DFT results

Task: estimate the r²SCAN result for orthorhombic HfTa4B6 in No. 65.
Answer: hyperbolic bandwidth 0.00 eV, C* (CIE L*C*h) 6, L* 77, redness (a*) 1, CIELAB b* 6 and minimum plasma energy over polarizations 4.05 eV

Q: What does r²SCAN+rVV10 give for tetragonal MgSnBi2 in No. 122?
A: The hyperbolic bandwidth is 0.00 eV, the C* (CIE L*C*h) is 5, the L* is 68, the redness (a*) is -1, the CIELAB b* is -5 and the fraction of incident solar radiation absorbed by a flat surface is 58 %.

Q: What does r²SCAN give for rhombohedral Y5CSe4 in No. 166?
A: The hyperbolic bandwidth is 0.00 eV, the C* (CIE L*C*h) is 2, the L* is 53, the redness (a*) is -1, the CIELAB b* is 1 and the minimum plasma energy over polarizations is 3.47 eV.

Q: What does r²SCAN+rVV10 give for tetragonal Sc2AgSi2 in No. 127?
A: The hyperbolic bandwidth is 0.00 eV, the C* (CIE L*C*h) is 1, the L* is 75, the redness (a*) is 0.00, the CIELAB b* is 1 and the minimum plasma energy over polarizations is 3.52 eV.

Task: estimate the r²SCAN result for monoclinic Pd6Ag3Ge in No. 12.
Answer: hyperbolic bandwidth 0.00 eV, C* (CIE L*C*h) 3.8, L* 81, redness (a*) 0.00, CIELAB b* 4 and minimum plasma energy over polarizations 4.91 eV

Task: estimate the r²SCAN result for rhombohedral HoAu3Al7 in No. 167.
Answer: hyperbolic bandwidth 0.00 eV, C* (CIE L*C*h) 0.0, L* 81, redness (a*) 0.00, CIELAB b* 0.0 and minimum plasma energy over polarizations 2.40 eV

Task: estimate the r²SCAN result for tetragonal TiWN2 in No. 123.
Answer: hyperbolic bandwidth 0.00 eV, C* (CIE L*C*h) 7, L* 95.1, redness (a*) -1, CIELAB b* 6 and minimum plasma energy over polarizations 8.32 eV

Task: estimate the r²SCAN result for tetragonal Hf4TiN4 in No. 87.
Answer: hyperbolic bandwidth 0.00 eV, C* (CIE L*C*h) 6, L* 85, redness (a*) -1, CIELAB b* 6 and minimum plasma energy over polarizations 2.81 eV

Task: estimate the r²SCAN+rVV10 result for rhombohedral Hf4CO in No. 166.
Answer: hyperbolic bandwidth 0.00 eV, C* (CIE L*C*h) 2, L* 74, redness (a*) 1, CIELAB b* 2 and minimum plasma energy over polarizations 3.48 eV

Task: estimate the r²SCAN result for Sr2Ir3Ga9 in C2/c.
Answer: hyperbolic bandwidth 0.00 eV, C* (CIE L*C*h) 8, L* 72, redness (a*) 2, CIELAB b* -8 and minimum plasma energy over polarizations 1.79 eV

Task: estimate the r²SCAN+rVV10 result for monoclinic ZrCu3Si2 in No. 12.
Answer: hyperbolic bandwidth 0.00 eV, C* (CIE L*C*h) 2, L* 76, redness (a*) -1, CIELAB b* 1 and minimum plasma energy over polarizations 3.76 eV

Q: What does r²SCAN give for Ca3ZnSi2 in P21/m?
A: The hyperbolic bandwidth is 0.00 eV, the C* (CIE L*C*h) is 1, the L* is 76, the redness (a*) is -1, the CIELAB b* is 1 and the fraction of incident solar radiation absorbed by a flat surface is 52 %.